DFT results

Compound & Case & Theory & Remark & Result \\
\hline
aqueous conversion of [Zr(C2H3O2)2(H2O)4]²⁺ (dodecahedral, singlet, ligand bound by 4 carboxyl O) to [Zr(C2H3O2)2(H2O)6]²⁺ (dodecahedral, singlet, ligand bound by 2 carboxyl O) & balanced by liquid water; ligand, in any protonation state: acetate & PBE0-D3(BJ)/SMD//B3LYP-D4 with no outer waters & not checked against measurements & ΔG⦵ at 25 °C 19.2 kJ mol⁻¹ \\
single Ag adatom at a close-packed step on vicinal Pt(100) & - & transition-state theory on PBEsol with r2SCAN+rVV10's prefactor & the same calculation in r2SCAN+rVV10 missed its lab check on barriers & hop frequency per pathway on the terrace at 25 °C 330 s⁻¹; hop frequency per pathway on the terrace at 100 °C 31000 s⁻¹; hop frequency per pathway on the terrace at 250 °C 5.7e+06 s⁻¹; hop frequency per pathway on the terrace at 400 °C 1e+08 s⁻¹ \\
OH-terminated α-cristobalite SiO$_2$(101) with 4.9 single Si-OH groups per nm² & band of the rock of CH3 bonded to Si (mixed with the antisymmetric Si-C stretch of CH3 bonded to Si; motion of the slab's own bonds; the 3rd highest in wavenumber of 3 such; 2 modes per cell) at the reacting site before the step O-SiMe3* + SiH2(NEt2)2 → O-SiH2(NEt2)* + SiMe3(NEt2) (earlier: SiMe3(NMe2) binds at O-H and loses NMe2 as HNMe2), simulation cell of 1.6 nm² & r2SCAN+rVV10 & such values missed their lab check in r2SCAN+rVV10; less sure, as it couples to atoms that were held & intensity-weighted mean harmonic frequency 665 cm^-1; harmonic band position after H → D exchange 501 cm^-1 \\
c-In$_2$O$_3$ & zirconium–vacancy complex (ZrIn–VIn), charge -1, spin 1/2, on the In site with 6 O at a mean 2.18 Å and the In site with 6 O at a mean 2.19 Å, about C1 symmetry, nucleus: In with 6 O at 2.10 to 2.27 Å, 2.22 Å from the atom with the most spin & HSE & this charge is never the stable one; the isotropic part lacks core polarization & ¹¹⁵In isotropic hyperfine constant -72.2 MHz; ¹¹⁵In dipolar hyperfine coupling T (A∥ = A$_{iso}$ + 2T) -2.58 MHz \\